Compound & Space group & Case & Method & Remark & Result \\
\hline
CaMg2PBi & P3m1 & - & optPBE-vdW & doubtful & average electron effective mass 0.14 mₑ \\
Pd$_{2}$PtFe$_{2}$Mn & P$\bar{1}$ & - & BEEF-vdW & - & net magnetization 1.76 μB/atom \\
Ag$_{3}$Sc$_{2}$YS$_{6}$ & P31m & - & SCAN+rVV10 & - & calculated electronic band gap 1.94 eV \\
Pb$_{3}$Co$_{2}$La$_{2}$GeSi$_{2}$ & C2 & - & DFT (r2SCAN) & - & mass density 8.733 g cm⁻³; ⟨d$_{NN}$⟩ 2.516 Å; a-axis lattice constant 6.484 Å; unit-cell parameter b 10.34 Å; cell length c 6.505 Å; angle β between the conventional lattice vectors a and c 92.18 ° \\
Ba2PdO3 & Immm & (001) surface, 6.6 Å film & DFT-PBEsol & - & surface formation energy 0.48 J/m2 \\
Rh$_{3}$IrY$_{2}$Ge$_{4}$ & P$\bar{4}$m2 & neutral interstitial Ir (Ir$_\text{i}$), 30-atom host supercell & HSE12s & - & N(E) within ~0.4 eV of E$_{F}$ 0.301 states/eV per atom \\
Sb2Se3 & P21/c & sheet, 2 layers & r²SCAN+D3(BJ) & - & average electron effective mass 0.50 mₑ \\
ZnTi$_{3}$N(10$\bar{1}$0) surface & P6$_{3}$/mmc & 14.7 Å thick film & DFT-PBEsol & - & N(E) within ~0.2 eV of E$_{F}$ 0.686 states/eV per atom \\
Cr$_{2}$ReO$_{6}$(100) surface & P4$_{2}$/mnm & 9.0 Å thick film & DFT-PBEsol & - & max. atomic spin moment m$_{s}$ 2.261 Bohr magnetons \\
Cs5CuAs2 & R-3m & - & PET-OMat-S+D3(BJ) (machine-learned potential) & - & C$_{44}$ 7.83 GPa; Poisson's ratio (Voigt–Reuss–Hill average) 0.269; longitudinal sound velocity v$_{l}$ (polycrystalline) 2.409 km s⁻¹; aggregate shear-wave velocity V$_{S}$ 1.354 km s⁻¹; Debye temperature (elastic) 133.4 K \\
Al$_{4}$InP$_{3}$Sb$_{2}$(11$\bar{2}$0) surface & R3m & 4.1 Å thick film & WC & doubtful: it includes the strain energy of another functional's geometry & surface formation energy 0.59 J/m2 \\
AuAgS$_{2}$(010) surface & C2/m & 7.2 Å thick film & hybrid DFT (HSE06) & - & calculated electronic band gap 0.00 eV \\
NbSe$_{2}$I$_{2}$ & C2/m & - & HSE06+D3 & - & a-axis lattice constant 7.119 Å; unit-cell parameter b 11.99 Å; cell length c 7.612 Å; mass density 5.499 g cm⁻³; ⟨d$_{NN}$⟩ 2.613 Å; angle β between the conventional lattice vectors a and c 110.3 ° \\
Hg$_{2}$Zn$_{2}$Cd$_{2}$S$_{3}$Se$_{3}$ & Cm & - & SOGGA11-X & - & calculated electronic band gap 3.04 eV \\
BaIn2Sb & P4mm & neutral In vacancy, 32-atom cell & r²SCAN+SOC & - & N(E) within ~0.4 eV of E$_{F}$ 0.251 states/eV per atom \\
TiAl3N4 & I4/mmm & - & HSE03 & - & N(E) within ~0.2 eV of E$_{F}$ 0.243 states/eV per atom \\
Cu$_{3}$Au$_{2}$ & P4/m & Ag on the Au site (AgAu), 1-in-12 replacement & DFT (r2SCAN) & - & energy of substitution 0.32 eV \\
HgCdS$_{2}$(11$\bar{2}$0) surface & P3m1 & 4.1 Å thick film & DFT (r2SCAN) & - & calculated min. direct gap 2.156 eV \\
SnIn$_{2}$ZnSr & I4mm & - & hybrid DFT (HSE06) & doubtful: it includes the strain energy of another functional's geometry & enthalpy of formation -0.35 eV per atom \\
AuPd$_{2}$Te$_{6}$ & P$\bar{3}$1m & - & DFT (r2SCAN) & - & a-axis lattice constant 7.133 Å; cell length c 5.175 Å; mass density 8.559 g cm⁻³; ⟨d$_{NN}$⟩ 2.741 Å; shortest interatomic distance 2.729 Å \\
CuSiO$_{3}$ & P2$_{1}$/m & - & DFT (LDA) & not the ground state & max. atomic spin moment m$_{s}$ 0.002 Bohr magnetons \\
Ti2IrSi2 & P4/mbm & (100) surface, 12.2 Å film & DFT-PBEsol & - & surface formation energy 2.44 J/m2 \\
Pd$_{9}$Nb$_{2}$Sb & P4/mmm & Cr on the Nb site (CrNb), 1-in-4 replacement & DFT (r2SCAN) & - & N(E) within ~0.4 eV of E$_{F}$ 0.524 states/eV per atom; spin polarization near E$_{F}$ 14.63 %; total magnetization of the cell 4.046 Bohr magnetons; max. atomic spin moment m$_{s}$ 3.750 Bohr magnetons \\
AlAuTi & P$\bar{6}$m2 & - & rev-vdW-DF2 & doubtful: it includes the strain energy of another functional's geometry & enthalpy of formation -0.50 eV per atom \\
ZnCuOS(11$\bar{2}$0) surface & P3m1 & 6.6 Å thick film & vdW-DF2 & - & N(E) within ~0.2 eV of E$_{F}$ 0.470 states/eV per atom \\
NiPd$_{2}$(010) surface & Immm & 9.2 Å thick film & HISS & doubtful: the cells may be in different spin or electronic states, so their differences needn't come from the stated change & max. atomic spin moment m$_{s}$ 1.614 Bohr magnetons \\
MnAgLi$_{2}$Cl$_{6}$ & P1 & - & AM05+U & - & max. atomic spin moment m$_{s}$ 4.184 Bohr magnetons \\
Nb$_{2}$SC MAX phase & P6$_{3}$/mmc & - & DFT (LDA) & - & N(E) within ~0.4 eV of E$_{F}$ 0.452 states/eV per atom \\
YScAlN3 & P3m1 & Zn substituting for Al (site 1 of 2), 1 in 8 & MS0 & doubtful & total magnetization of the cell 0.936 Bohr magnetons \\
PtCo3 & Fmmm & - & DFT-PBEsol & - & net magnetization 1.36 μB/atom \\
Al$_{3}$Ga$_{2}$InSb$_{6}$ & Pm & - & r²SCANh & - & calculated widest gap in the density of states around E$_{F}$ 1.496 eV; calculated occupied-unoccupied gap 1.496 eV \\
Nb$_{2}$HfC$_{3}$(10$\bar{1}$0) surface & P$\bar{3}$m1 & 5.5 Å thick film & DFT (r2SCAN) & - & ⟨d$_{NN}$⟩ 2.034 Å; geometric slab thickness excluding atomic radii 4.283 Å; shortest interatomic distance 1.958 Å \\